Simulation summary

PBEsol ΔSCF on r2SCAN+rVV10 geometries predicts that a surface Al atom (bonded to 3 N and F; 1.8 Å below the adsorbate-free surface's top heavy atom; Al-N 1.86 to 1.93 Å, Al-F 1.90 Å) beside intact adsorbed AlCl3 on AlN(0001) with 3/4 ML of F (1 ML = one per top-layer Al atom) (coverage 1.00 per nm²) (remark: its lab check passed, but had no case like this; the slab has an unscreened polarization field; partly dissociated, with a bond stretched by over 18%; the slab's own field lowers the top's lines by roughly 0.55 eV against the substrate's; at best metastable, as a reacted form is lower; a bond of the surface opens) has an Al 2p3/2 core-level shift with respect to the substrate line of 0.79 eV.